Simulation summary

CaLa4Si3O13 (space group P63) (at 600 K) was studied in r²SCAN, where its median free path (heat carriers) equals 11 nm, its median speed (heat carriers) equals 2.9 km/s and its median lifetime (heat carriers) equals 3.2 ps.

Within r²SCAN, AlV2C MAX phase (remark: without LO-TO splitting) is found to have a highest zone-center phonon of 700 cm⁻¹.

Electrons in Ag2GeTeO6 (space group R3) was studied in HSE06+SOC, where its Seebeck coefficient at 600 K (doping 1e+18 per cm³) equals -428 μV/K, its Seebeck coefficient at 600 K (doping 1e+19 per cm³) equals -236 μV/K and its Seebeck coefficient at 600 K (doping 1e+20 per cm³) equals -82 μV/K.

KZn4AsP2 (space group R-3m) (at 300 K) was studied in r²SCAN, where its lattice thermal conductivity (a) equals 2.1 W/(m K), its lattice thermal conductivity (b) equals 2.1 W/(m K) and its lattice thermal conductivity (c) equals 0.76 W/(m K).

Valence-band holes in hafnium phosphide HfP2 (space group Pnma, orthorhombic) was studied in HSE06+SOC, where its Seebeck coefficient at 600 K (doping 1e+18 per cm³) equals 2 μV/K, its Seebeck coefficient at 600 K (doping 1e+19 per cm³) equals 2 μV/K, its Seebeck coefficient at 600 K (doping 1e+20 per cm³) equals 3 μV/K and its Seebeck coefficient at 600 K (doping 1e+21 per cm³) equals 14 μV/K.

Electrons in chalcopyrite AgGaSe2 (space group I-42d) was studied in r²SCAN+SOC, where its Seebeck coefficient at 300 K (doping 1e+18 per cm³) equals -209 μV/K and its Seebeck coefficient at 300 K (doping 1e+19 per cm³) equals -70 μV/K.

Within r²SCAN+U, Ni3VO4(AsO4) (space group C2/m) is found to have a highest phonon frequency of 919 cm-1, a highest longitudinal phonon frequency at gamma of 919 cm-1, a mean phonon frequency of 397 cm-1, a Debye temperature of the mean phonon frequency of 762 K, a widest phonon gap of 132 cm-1 and a zero point energy of 73.9 meV/atom.

Within r²SCAN and HSE06, Gd7LuO12 (space group I212121) (remark: signs depend on the cell's orientation) is found to have a piezoelectric stress coefficient (e14) of 0.00 C/m², a piezoelectric stress coefficient (e25) of 0.00 C/m² and a piezoelectric stress coefficient (e36) of 0.01 C/m².